Computed values

1. (NH4)2B4O7·H2O (Fdd2): r2SCAN+rVV10 volume per atom 8 Å³/atom
2. ZrMn6Pb2Sn2P2 (P6/mmm): r²SCAN volume per atom 19 Å³/atom
3. Y3Pt2 (P4/mbm): r²SCAN net magnetization 0.0 μB per atom
4. SrYb (Fd-3m): r²SCAN ΔEf 0.1 eV atom⁻¹
5. CsNa2VO4 (I-42m): HSE06 calculated energy gap 5.2 eV
6. Na2FeO3 (Cmcm): r²SCAN ΔEf -1.6 eV atom⁻¹
7. CrNbF6 (R-3): HSE06 calculated energy gap 1.4 eV
8. CrTi2O5 (P2/m): r2SCAN+U net magnetization 0.0 μB per atom
9. K3Ni2F8 (Cmmm): r2SCAN+U volume per atom 15 Å³/atom
10. Ra2SnBr3Cl3 (Pnma): HSEsol calculated energy gap 4.5 eV
11. V2O3 (Cmc21): PBE net magnetization 0.8 μB per atom
12. LiVTcO5 (P-1): r2SCAN+U volume per atom 12 Å³/atom
13. BaP2N4 (F-43m): r²SCAN density ρ 4.21 g/cm³, atomization energy per atom 4.87 eV atom⁻¹
14. Cr2CCl2 (P-3m1): r2SCAN+U largest local moment 2.59 Bohr magnetons, magnetization 0.00 T
15. Ca3Cd4Si2 (Imm2): r²SCAN density ρ 4.91 g/cm³, energy relative to competing phases 70 meV per atom, atomization energy per atom 2.55 eV atom⁻¹, DOS(EF) 0.42 per eV per atom
16. cotunnite TaON: HSE06 calculated energy gap 3.2 eV [experiment: TaON (P21/c): band gap = 2.5 eV (approximate value)]
17. Pb2(BF4)F3 (Fdd2), NSP calculation: PBE volume per atom 19 Å³/atom
18. CsRbV2F6 (Fm-3m): r2SCAN+U density ρ 4.74 g/cm³, energy relative to competing phases 9 meV per atom
19. RbLuMgF6 (F-43m): r²SCAN ion-clamped dielectric constant (r²SCAN) 2.04
20. Rb4Pb3P4S15 (P1): a learned potential, which relaxed it where DFT didn't MLIP-relaxed volume 27.06 Å³/atom, formation energy from geometry optimization with a machine learning interatomic potential alone -0.736 eV atom⁻¹, energy above the convex hull after relaxation with a machine-learned potential alone 49 meV per atom
21. RbNaTe3 (Cmc21): HSE06 calculated smallest direct band-gap energy Eg,dir 1.45 eV
22. CNCl (Pmmn): r2SCAN+rVV10 net magnetization 0.0 μB per atom
23. BaLa2Sb4 (R-3m): r²SCAN volume per atom 37 Å³/atom
24. CsLiMnTe2 (I-4m2): r2SCAN+rVV10 calculated smallest direct band-gap energy Eg,dir 2.34 eV